## magnesium ruthenium selenide MgRu2Se5 (Cmc21)
r2SCAN+rVV10 results
formation energy from the elements: -0.72 eV atom⁻¹